DFT results

When Cu₃CrTi₄ [P4/mmm] is calculated with MVS, the magnetic moment is 0.33 μ_B/atom.